At the B3LYP-D4/C-PCM level, the second transition state in the aqueous cleavage of the Ge-O bond of Ge(OH)3-OSiH3 (a cluster model of SiGe's oxide) by HF2⁻ (no further explicit waters, etchant at 1 mol/L, associative path; at this point: Ge-O breaks and H transfer) shows an internuclear distance of the scissile Ge–O bond to the leaving group of 2.483 Å and an absolute value of the imaginary frequency of 53 cm⁻¹.
According to B3LYP-D4/C-PCM, the third transition state in the aqueous cleavage of the Ge-O bond of Ge(OH)3-OSiH3 (a cluster model of SiGe's oxide) by HF (no further explicit waters, etchant at 1 mol/L, associative path; at this point: Ge-O breaks) has an internuclear distance of the scissile Ge–O bond to the leaving group of 2.783 Å and an absolute value of the imaginary frequency of 68 cm⁻¹.
According to B3LYP-D4/C-PCM, TS2 (Ge(OH)3-OGe(OH)3 + HF, Ge–O cleavage, GeO2 cluster model, aq.) (no further explicit waters, etchant at 1 mol/L, associative path; at this point: Ge-O breaks and H transfer) has an internuclear distance of the scissile Ge–O bond to the leaving group of 2.065 Å and an absolute value of the imaginary frequency of 1269 cm⁻¹.